{"formula": "RbK₂TlF₆", "sg": "P2₁/c", "xc": "DFT-r2SCAN", "average Rb Bader charge [e]": 0.91, "average K Bader charge [e]": 0.90, "average Tl Bader charge [e]": 1.91, "average F Bader charge [e]": -0.77}
{"formula": "Pd₄Pt₇Sb", "sg": "C2/m", "xc": "DFT-r2SCAN", "average Pd Bader charge [e]": 0.07, "average Pt Bader charge [e]": -0.18, "average Sb Bader charge [e]": 0.99}
{"formula": "Hf₅FeSb₂", "sg": "I4/mcm", "xc": "DFT-r2SCAN", "average Hf Bader charge [e]": 1.01, "average Fe Bader charge [e]": -1.66, "average Sb Bader charge [e]": -1.71}
{"formula": "Zr₄NbRh₃", "sg": "P4/mmm", "xc": "DFT-r2SCAN", "average Zr Bader charge [e]": 1.35, "average Nb Bader charge [e]": -0.66, "average Rh Bader charge [e]": -1.58}
{"formula": "Tl₂PoCl₆", "sg": "P2₁/c", "xc": "r2SCAN+rVV10", "average Tl Bader charge [e]": 0.79, "average Po Bader charge [e]": 1.99, "average Cl Bader charge [e]": -0.60}
{"formula": "Ba₂ZnBiAs", "sg": "P2₁/m", "xc": "r2SCAN+rVV10", "average Ba Bader charge [e]": 1.32, "average Zn Bader charge [e]": 0.09, "average Bi Bader charge [e]": -1.23, "average As Bader charge [e]": -1.51}
{"formula": "Ca₂CuZn₃Ge₄", "sg": "P-4m2", "xc": "DFT-r2SCAN", "average Ca Bader charge [e]": 1.42, "average Cu Bader charge [e]": -0.14, "average Zn Bader charge [e]": 0.01, "average Ge Bader charge [e]": -0.68}
{"formula": "cuspidine-type Pr₄Ga₂O₉", "xc": "DFT-r2SCAN", "average Pr Bader charge [e]": 2.24, "average Ga Bader charge [e]": 1.88, "average O Bader charge [e]": -1.41}
{"formula": "Y2HfNiCu2Al3", "sg": "Amm2", "xc": "DFT-r2SCAN", "average Y Bader charge [e]": 1.59, "average Hf Bader charge [e]": 1.40, "average Ni Bader charge [e]": -2.89, "average Cu Bader charge [e]": -1.81, "average Al Bader charge [e]": 0.64}
{"formula": "CaNb₂O₆", "sg": "C2/m", "xc": "DFT-r2SCAN", "average Ca Bader charge [e]": 1.67, "average Nb Bader charge [e]": 2.82, "average O Bader charge [e]": -1.22}
{"formula": "Cu₂RhGa", "sg": "F-43m", "xc": "DFT-r2SCAN", "average Cu Bader charge [e]": 0.09, "average Rh Bader charge [e]": -0.65, "average Ga Bader charge [e]": 0.47}
{"formula": "La₅Sb₄S", "sg": "I4/m", "xc": "r2SCAN+rVV10", "average La Bader charge [e]": 1.60, "average Sb Bader charge [e]": -1.63, "average S Bader charge [e]": -1.46}
{"formula": "Ti2PtAl", "sg": "F-43m", "xc": "DFT-r2SCAN", "average Ti Bader charge [e]": 1.00, "average Pt Bader charge [e]": -3.19, "average Al Bader charge [e]": 1.18}
{"formula": "Cs2SrCaF6", "sg": "P4/mmm", "xc": "DFT-r2SCAN", "average Cs Bader charge [e]": 0.91, "average Sr Bader charge [e]": 1.69, "average Ca Bader charge [e]": 1.67, "average F Bader charge [e]": -0.86}
{"formula": "K₂AgYCl₆", "sg": "P2₁/c", "xc": "r2SCAN+rVV10", "average K Bader charge [e]": 0.87, "average Ag Bader charge [e]": 0.65, "average Y Bader charge [e]": 2.16, "average Cl Bader charge [e]": -0.76}
{"formula": "CaLaNi₂Ge₄", "sg": "Amm2", "xc": "DFT-r2SCAN", "average Ca Bader charge [e]": 1.40, "average La Bader charge [e]": 1.50, "average Ni Bader charge [e]": -0.48, "average Ge Bader charge [e]": -0.49}